DFT results

We ran r²SCAN on CrNi7 (space group P4/mmm) and found that its spectral position of the reflectivity minimum is 740 nm and its minimum reflectance of the dip is 67 %.